formula  symmetry  system  functional  theoretical bandgap energy [eV]
Ac4Ni4Hf3Sn4F8  P-3m1  -  HSE06  0.00
lanthanum yttrium iridium oxide LaYIrO5  C2/m  -  HSE06  1.36
sodium yttrium germanide NaYGe  P63/mmc  -  HSE06  0.00
Tl2TeO6  P321  -  r²SCAN+rVV10  0.18
LaCoGeO5  P212121  no spin  r²SCAN+U+rVV10  2.46
scandium titanium nitride Sc5Ti10N18  C2/m  -  r2SCAN  0.00
ordered Sc0.5Ga0.5N  P3m1  -  HSE06  3.71
platinum zinc silicide PtZnSi  F-43m  -  r2SCAN  0.00
MoTe  Pnma  -  r²SCAN+rVV10  0.00
rubidium copper palladium sulfide Rb2CuPd2S4  C2/m  -  HSE06  1.57
Ti8Cu3Te  C2/m  -  optB86b-vdW  0.00
CuSe4S2Br2  P-1  -  r²SCAN+rVV10  0.52